Simulation summary

Task: estimate the r2SCAN+rVV10 result for one N2 molecule in amorphous phase of MgSiO3 (at one cell's lowest site, centred 2.58 Å from the nearest atom of the undisturbed glass, closest contact N to Mg 2.44 Å, at rest) (remark: a learned potential made the glass).
Answer: Bader charge of the molecule -0.06 e, bond length in the molecule 1.112 Å, largest displacement of an atom of the glass 0.20 Å and strain energy of the glass 0.11 eV

Task: estimate the r2SCAN+rVV10 result for one NH3 molecule in amorphous TiSi2O6 (at one cell's lowest site, centred 2.26 Å from the nearest atom of the undisturbed glass, closest contact H to O 1.79 Å, at rest) (remark: a learned potential made the glass; bonds of the glass change).
Answer: Bader charge of the molecule 0.15 e, longest bond length in the molecule 1.032 Å, largest displacement of an atom of the glass 0.82 Å and strain energy of the glass 0.75 eV

Q: What does r2SCAN+rVV10 give for one triplet O2 molecule in borosilicate glass with four B to 15 Si (modelled as Si30B8O72) (at one cell's lowest site, centred 3.22 Å from the nearest atom of the undisturbed glass, closest contact O to B 3.16 Å, at rest) (remark: the glass is a bond-switching model; the search can miss sites where the gas takes an electron or reacts)?
A: The Bader charge of the molecule is 0.00 e, the share of the free molecule's spin that stays on it is 1, the bond length in the molecule is 1.225 Å, the largest displacement of an atom of the glass is 0.02 Å and the strain energy of the glass is 0.00 eV.

Q: What does r2SCAN+rVV10 give for one H2 molecule in amorphous phase of As2Se3 (at one cell's lowest site, centred 2.9 Å from the nearest atom of the undisturbed glass, closest contact H to Se 2.87 Å, at rest) (remark: a learned potential made the glass)?
A: The Bader charge of the molecule is -0.02 e, the bond length in the molecule is 0.750 Å, the largest displacement of an atom of the glass is 0.40 Å and the strain energy of the glass is 0.02 eV.

Q: What does r2SCAN+rVV10 give for one N2 molecule in Si44O66 model of amorphous SiOₓ with x = 1.5 (at one cell's lowest site, centred 3.11 Å from the nearest atom of the undisturbed glass, closest contact N to O 3.08 Å, at rest) (remark: the glass is a bond-switching model)?
A: The Bader charge of the molecule is -0.01 e, the bond length in the molecule is 1.112 Å, the largest displacement of an atom of the glass is 0.05 Å and the strain energy of the glass is 0.00 eV.

Q: What does r2SCAN+rVV10 give for one HF molecule in amorphous phase of GeO2 (at one cell's bottleneck, in a ring of 9 Ge and 9 O atoms, centred 2.08 Å from the nearest atom of the undisturbed glass, closest contact H to O 2.19 Å, at the transition state) (remark: a learned potential made the glass)?
A: The Bader charge of the molecule is -0.02 e, the bond length in the molecule is 0.940 Å, the largest displacement of an atom of the glass is 0.61 Å and the strain energy of the glass is 0.21 eV.

Q: What does r2SCAN+rVV10 give for one N2 molecule in amorphous phase of Zr2Al2O7 (at one cell's bottleneck, centred 1.51 Å from the nearest atom of the undisturbed glass, closest contact N to O 2.17 Å, at the transition state) (remark: a learned potential made the glass; bonds of the glass change; for the intact gas, which may also react with the glass; the gas is partly an ion, which semilocal DFT favours; a lower path may be missing)?
A: The Bader charge of the molecule is -0.31 e, the bond length in the molecule is 1.125 Å, the largest displacement of an atom of the glass is 0.93 Å and the strain energy of the glass is 3.04 eV.

Task: estimate the r2SCAN+rVV10 result for one CO molecule in amorphous phase of GeS2 (at one cell's bottleneck, centred 2.85 Å from the nearest atom of the undisturbed glass, closest contact C to S 3.21 Å, at the transition state) (remark: a learned potential made the glass; the barrier is only a lower bound for its path).
Answer: Bader charge of the molecule -0.04 e, bond length in the molecule 1.137 Å, largest displacement of an atom of the glass 1.68 Å and strain energy of the glass 0.94 eV

Q: What does r2SCAN+rVV10 give for one Cl2 molecule in amorphous Si36O75H6 cell representing SiO2 with one OH per six silicon atoms (at one cell's bottleneck, centred 0.73 Å from the nearest atom of the undisturbed glass, closest contact Cl to H 2.31 Å, at the transition state) (remark: the glass is a bond-switching model)?
A: The Bader charge of the molecule is 0.02 e, the bond length in the molecule is 1.974 Å, the largest displacement of an atom of the glass is 3.21 Å and the strain energy of the glass is 0.95 eV.

Task: estimate the r2SCAN+rVV10 result for one H2O molecule in amorphous phase of GeSe (at one cell's bottleneck, centred 2.07 Å from the nearest atom of the undisturbed glass, closest contact H to Se 2.00 Å, at the transition state) (remark: a learned potential made the glass; bonds of the glass change; what the saddle joins is unconfirmed; the barrier is only a lower bound for its path; a lower path may be missing).
Answer: Bader charge of the molecule -0.06 e, longest bond length in the molecule 1.010 Å, largest displacement of an atom of the glass 1.39 Å and strain energy of the glass 1.74 eV

Q: What does r2SCAN+rVV10 give for one H2 molecule in amorphous phase of MgAl2O4 (at one cell's lowest site, centred 2.46 Å from the nearest atom of the undisturbed glass, closest contact H to O 2.40 Å, at rest) (remark: a learned potential made the glass)?
A: The Bader charge of the molecule is -0.04 e, the bond length in the molecule is 0.749 Å, the largest displacement of an atom of the glass is 0.07 Å and the strain energy of the glass is 0.03 eV.

Task: estimate the r2SCAN+rVV10 result for one H2 molecule in amorphous phase of HfAl2O5 (at one cell's lowest site, centred 2.3 Å from the nearest atom of the undisturbed glass, closest contact H to O 2.27 Å, at rest) (remark: a learned potential made the glass; for the intact gas, which may also react with the glass).
Answer: Bader charge of the molecule -0.03 e, bond length in the molecule 0.760 Å, largest displacement of an atom of the glass 0.12 Å and strain energy of the glass 0.06 eV

Q: What does r2SCAN+rVV10 give for one N2 molecule in amorphous phase of Nb2O5 (at one cell's lowest site, centred 2.4 Å from the nearest atom of the undisturbed glass, closest contact N to O 2.61 Å, at rest) (remark: a learned potential made the glass)?
A: The Bader charge of the molecule is -0.04 e, the bond length in the molecule is 1.112 Å, the largest displacement of an atom of the glass is 0.31 Å and the strain energy of the glass is 0.14 eV.

Q: What does r2SCAN+rVV10 give for one NO molecule in porous OSG low-k dielectric (SiCOH) with Si:CH3 = 3:2 (represented by Si27C18O45H54) (at one cell's lowest site, centred 2.82 Å from the nearest atom of the undisturbed glass, closest contact N to H 2.67 Å, at rest) (remark: the glass is a bond-switching model; the search can miss sites where the gas takes an electron or reacts)?
A: The Bader charge of the molecule is -0.01 e, the share of the free molecule's spin that stays on it is 0.99, the bond length in the molecule is 1.166 Å, the largest displacement of an atom of the glass is 0.10 Å and the strain energy of the glass is 0.00 eV.

Q: What does r2SCAN+rVV10 give for one H2 molecule in amorphous phase of ZnSnO3 (at one cell's lowest site, centred 2.42 Å from the nearest atom of the undisturbed glass, closest contact H to O 2.18 Å, at rest) (remark: a learned potential made the glass; for the intact gas, which may also react with the glass)?
A: The Bader charge of the molecule is -0.01 e, the bond length in the molecule is 0.750 Å, the largest displacement of an atom of the glass is 0.42 Å and the strain energy of the glass is 0.05 eV.

Task: estimate the r2SCAN+rVV10 result for one triplet O2 molecule in amorphous phase of GeSe2 (at one cell's bottleneck, centred 2.47 Å from the nearest atom of the undisturbed glass, closest contact O to Se 3.01 Å, at the transition state) (remark: a learned potential made the glass; the search can miss sites where the gas takes an electron or reacts; the top is approximate, as no saddle converged).
Answer: Bader charge of the molecule -0.12 e, share of the free molecule's spin that stays on it 0.96, bond length in the molecule 1.233 Å, largest displacement of an atom of the glass 0.83 Å and strain energy of the glass 0.37 eV